DFT results

| Compound | Symmetry | System | Theory | Remark | Result |
|---|---|---|---|---|---|
| ZnInGaO₄ | R3m | point defect La_Ga | HSE06 | - | emission FWHM at 300 K for electron capture in charge state +1 0.72 eV |
| monoclinic HfO₂ | - | point defect Wᵢ | DD-RSH-CAM | a lower state may be missing; this method missed its lab check on levels | emission FWHM at 300 K for hole capture in charge state +2 0.63 eV |
| zinc-blende SiC | - | Si-site vanadium | HSE06 | a lower state may be missing; this method missed its lab check on levels | emission FWHM at 300 K for hole capture in charge state 0 0.43 eV |
| sinoite (Si₂ON₂) | - | point defect Au_Si | DD-RSH-CAM | - | emission FWHM at 300 K for hole capture in charge state -2 0.64 eV |
| Al7BN8 | Cm | Ti on Al's site, an ordered alloy, on the 4b site with 4 N neighbours at a mean 1.90 Å | DD-RSH-CAM | this method missed its lab check on levels | emission FWHM at 300 K for hole capture in charge state 0 0.71 eV |
| BN | F-43m | Cu on B's site | HSE06 | this method missed its lab check on levels | emission FWHM at 300 K for hole capture in charge state -2 0.59 eV |
| CuAu-ordered Ga₀.₅Al₀.₅As | - | point defect Ti_Al, an ordered alloy | DD-RSH-CAM | this method missed its lab check on levels | emission FWHM at 300 K for hole capture in charge state -1 0.20 eV |
| C | Fd3̄m | point defect Mgᵢ | DD-RSH-CAM | the carriers may be the host's own; a lower state may be missing; this method missed its lab check on levels | emission FWHM at 300 K for electron capture in charge state +2 0.69 eV |
| rutile TiO₂ | - | point defect Liᵢ | DD-RSH-CAM | a lower state may be missing; this method missed its lab check on levels | emission FWHM at 300 K for hole capture in charge state 0 0.73 eV |
| sphalerite ZnTe | - | point defect B_Te | DD-RSH-CAM | - | emission FWHM at 300 K for electron capture in charge state -1 0.34 eV |
| ordered Sc₀.₁₂₅Al₀.₈₇₅N | Cm | point defect Co_Sc, an ordered alloy | DD-RSH-CAM | this method missed its lab check on levels | emission FWHM at 300 K for electron capture in charge state 0 0.63 eV |
| zinc-blende GaP | F4̄3m | point defect Wᵢ | HSE06 | a lower state may be missing; this method missed its lab check on levels | emission FWHM at 300 K for electron capture in charge state +1 0.23 eV |
| CaF₂ | Fm3̄m | point defect Ge_Ca | DD-RSH-CAM | - | emission FWHM at 300 K for hole capture in charge state -1 0.94 eV |
| ordered In₀.₁₂₅Al₀.₈₇₅N | Cm | point defect Cd_In, an ordered alloy | DD-RSH-CAM | a lower state may be missing; this method missed its lab check on levels | emission FWHM at 300 K for electron capture in charge state 0 0.54 eV |
| α-AlF3 | R-3c | Cr on Al's site | HSE06 | this method missed its lab check on levels | emission FWHM at 300 K for hole capture in charge state -1 0.96 eV |